amorphous SiO2 with 4.1 OH groups/nm², C atom (in C3H8ClOSi; bonded to 2 H, C and Si) of the adsorbed product of the step O-Si(nPr)Cl2* + H2O → O-Si(nPr)Cl(OH)* + HCl (earlier: Si(nPr)Cl3 binds at O-H and loses Cl as HCl), surface concentration Γ = 0.69 nm⁻² / r²SCAN ΔSCF on r²SCAN+rVV10 geometries (remark: its lab check passed, but had no case like this; one small patch, and a learned potential made the glass; the surface is metastable, as it has a lower form; the product may have lower forms) / C 1s core-level binding energy (CLBE, from the surface's pre-adsorption vacuum level, aligned to one measured peak): 289.98 eV